Computed values

With vdW-DF2, we obtain for monoclinic Cd1 Mg2 O6 Sn3 (space group Cm) (sheared by +4.5% between the [100] and [010] axes) an average electron effective mass of 0.36 m₀.
With SCAN, we obtain for cubic Ge6 Pt7 Zr4 (space group Im-3m) a density of states N(E) averaged over approximately EF ± 0.4 eV of 0.707 states/eV per atom.
With DFT (PBEsol), we obtain for hexagonal C2 Ga1 Mo4 Ni1 (space group P-6m2) (at the lattice parameters of V4NiGaC2) a reflectance (589 nm) of 54.93 %, a n at 589 nm of 3.023, an imaginary part of the refractive index at 589 nm of 3.263, a n at 193 nm of 2.075 and an imaginary part of the refractive index at 193 nm of 2.508.
With DFT-LDA, we obtain for C7H7BrN2S (space group P-1) (at 2 GPa) a theoretical Eg^dir of 3.126 eV.
Calculations on hexagonal Au1 Si1 Y1 (space group P6_3/mmc) (at the lattice parameters of YCuSi) with HSE06 hybrid DFT yield a bulk modulus of 157 GPa.
Calculations on rhombohedral C1 N2 Zn1 (space group R-3m) (uniaxially strained by +2% along [1-100]) with vdW-DF2 yield an energy relative to the unstrained structure of 1.573 meV/atom and a uniaxial stress σ (positive in tension) of 1.778 GPa.
With r2SCAN meta-GGA, we obtain for tetragonal Sb1 Sr1 Zr1 (space group I4/mmm) (biaxially strained by +1.2% in the (001) plane) an atomic volume of 30.2 Å3/atom.
With SOGGA, we obtain for rhombohedral Al3 In4 N6 Sb1 (space group R3m) an atomic volume of 15.2 Å3/atom.
Calculations on monoclinic Bi1 Sc1 Se3 (space group P2_1/m) with DFT (PBEsol) yield a bulk modulus of 28 GPa.
Calculations on Ba4RuAu (space group C2/m) with HSE06 hybrid DFT yield a density of states N(E) averaged over approximately EF ± 0.2 eV of 0.611 states/eV per atom.
Calculations on monoclinic Ag1 Cu2 Ga5 (space group Cm) (at the lattice parameters of AgCu2Al5) with DFT (PBEsol) yield a density of states N(E) averaged over approximately EF ± 0.2 eV of 0.306 states/eV per atom.
Calculations on cubic Ga6 O12 S1 Sr4 (space group I-43m) with DFT (PBEsol) yield an average electron effective mass of 0.41 m₀.
With r2SCAN meta-GGA, we obtain for orthorhombic Co1 Ge1 O3 (space group Cmcm) (at the lattice parameters of MnGeO3) a net magnetization of 0.60 μ_B/atom.
Calculations on cubic Hg4 S1 Te3 (space group P-43m) (biaxially strained by -1.5% in the (001) plane) with SevenNet-l3i5+D3(BJ) (machine-learned potential) yield an atomic volume of 32.6 Å3/atom.
Calculations on Au9Li2Cu (space group Cmmm) with DFT (PBEsol) yield a minimum optical phonon frequency ω_min at the Γ point (imaginary modes negative) of 53.52 cm-1.
Calculations on tetragonal Ge1 O2 (space group I4_1/amd) with DFT-LDA yield an E_f of -1.84 eV per atom. When Ge1 O2 (hexagonal, P3121) is measured, the formation enthalpy is -551 kJ/mol, or -1.904 eV/atom (298 K).